Compound, Symmetry, System, lab value, Theory, Remark, Result
molybdenum(IV) oxide, I4/m, -, "MoO2 (P21/c): density = 6.47 g/cm³ (given as specific gravity), cohesive energy = 6.03 eV per atom (atomization enthalpy at 298 K, from measured heats, thermochemical cycle)", r²SCAN, -, calculated density 5.67 g/cm³; energy relative to the most stable decomposition products 97 meV/atom; cohesive energy (E_coh) 5.78 eV/atom
NaSn2I3Br2, Cmcm, -, -, DD-RSH-CAM with spin-orbit coupling, -, calculated DD-RSH-CAM minimum direct gap minus fundamental gap 0.00 eV
ZnNiP2S6, P21, -, -, r2SCAN+rVV10, -, layer exfoliation energy 17.4 meV/Å^2
MgCdAs4, P2221, -, -, r²SCAN, -, magnetic moment 0.0 μB per atom
K2CaBr4, Pbam, -, -, r2SCAN+rVV10, -, self-trapped hole level depth 2.23 eV; energy gain upon hole self-trapping 0.70 eV; hole polaron migration barrier 0.34 eV
La2Pt6Ga, C2/m, -, -, r²SCAN, -, formation enthalpy -1.0 eV/atom
hexagonal Laves phase MgIr2, -, (20-23) slab, -, r²SCAN, -, surface formation energy 2.0 J/m²
NiPt3, P-3m1, -, -, r²SCAN, -, V/N 14 Å3/atom
CsMoReO7, Cc, (001) surface, -, r2SCAN+U+rVV10, perhaps lowered by a distortion, surface formation energy 0.4 J/m²
MoIr5Pt3, P42/mcm, -, -, r²SCAN, -, G-modulus 167 GPa; Young's modulus 427 GPa
β-anhydrous magnesium sulfate, -, -, "MgSO4 (orthorhombic): density = 2.908 g/cm³ (calculated from unit cell, X-ray)", HSE06, -, calculated E_g^dir 7.85 eV; calculated density 2.89 g/cm³; energy relative to the most stable decomposition products -63 meV/atom
SrLu2S4, Pnma, -, -, r2SCAN+rVV10, -, G-modulus 40 GPa; Young's modulus 102 GPa
CaFe2O4-type magnesium aluminium oxide, -, -, "MgAl2O4 (Fd-3m): electronic permittivity = 2.95 (square of refractive index, labelled sodium D line)", HSEsol, -, ion-clamped dielectric constant 3.07; frequency of the lowest Γ-point optical mode 119 1/cm; highest zone-centre phonon wavenumber with the longitudinal-optical (LO) correction 918 1/cm
CsBa2LaPt2Zn2C12, P-3m1, -, -, r2SCAN+rVV10, -, calculated density 6.27 g/cm³; energy relative to the most stable decomposition products 6 meV/atom; cohesive energy (E_coh) 6.22 eV/atom; N(E_F) 0.27 per eV per atom
Ga12O17, C2/m, -, -, r²SCAN, -, formation enthalpy -2.0 eV/atom
BiRuO5, P1, element: Ru, -, PBEsol+U+V (U and V by linear response), -, PBEsol+U+V max. site moment 0.50 Bohr magnetons
Mg11Zn4TiS16, I4/mmm, -, -, r²SCAN, the magnetic order is undecided, maximum on-site magnetic moment 1.17 Bohr magnetons; magnetization 0.03 T; magnitude of the spin polarization at the Fermi level 83 %; min(E_non-FM) − E_FM 2 meV per magnetic atom
NaPd4Si4, I422, -, -, r²SCAN, -, magnetic moment 0.0 μB per atom
SrLaAlO4, C2/m, -, -, r²SCAN, -, formation enthalpy -3.4 eV/atom
Co3IrGe3Sb6Se3, R3, -, -, r2SCAN+rVV10, -, G-modulus 69 GPa; Young's modulus 169 GPa
Pt2Sn2GeTe2, F-43m, -, -, r2SCAN+rVV10, -, calculated density 8.63 g/cm³; energy relative to the most stable decomposition products 273 meV/atom; cohesive energy (E_coh) 4.26 eV/atom; N(E_F) 0.54 per eV per atom
Na2Ti2O5, Ima2, (001) surface, -, r²SCAN, -, surface formation energy 0.8 J/m²
Ca3Zr4O4, P-3m1, -, -, r²SCAN, -, B_0 119 GPa
TaWMoAl, Pmmm, (010) surface, -, r²SCAN, -, surface formation energy 3.0 J/m²
Li2PtSi3, P63/mmc, -, -, r²SCAN, -, calculated density 5.64 g/cm³; energy relative to the most stable decomposition products -57 meV/atom; cohesive energy (E_coh) 4.33 eV/atom; N(E_F) 0.03 per eV per atom
TlYCdS3, Cmcm, -, -, r²SCAN, -, B_0 31 GPa
CuSi2N3, Cc, -, -, r²SCAN, -, G-modulus 127 GPa; Young's modulus 322 GPa
BiCuCl2F2, C2/c, (001) slab, -, r²SCAN, -, E_vac − E_VBM 6.1 eV
Y3BiO3, Pm-3n, -, -, r²SCAN, -, formation enthalpy -3.0 eV/atom
Bi2Al8O15, C2/c, -, -, HSE06, -, calculated E_g^dir 3.51 eV
TaN2H2, R-3m, (0001) slab, -, vdW-DF-cx, -, surface formation energy 0.2 J/m²
Ga4SbP3, Pmn21, -, -, r2SCAN+rVV10, -, B_0 79 GPa